Compound	Space group	Method	Electron effective mass [m_0]
AlVO4	F-43m	EV93	3.16
KAsO3	R-3	DFT-PBEsol	0.48
Ga2SeI4	I4/mmm	optB88-vdW	0.37
Co4Sb3AsS4	P1	r²SCAN+rVV10	2.41
TlGaSSe	P63mc	HSE06+D3(BJ)	0.11
CsNaCdO2	C2/m	r²SCAN+D3(BJ)-ATM	0.32
AgGaSe2O8	C2/m	hybrid DFT (HSE06)	0.41
SrLa2PbO6	R-3	DFT (r2SCAN)	0.65
YGaN2	P-4m2	DFT (r2SCAN)	0.23
SrLaAgSSe2	Cmcm	DFT (r2SCAN)	0.80
Ca2AlGaSb2O10	C2	DFT (LDA)	0.38
Na2Ag2Br3I	C2	DFT (r2SCAN)	0.34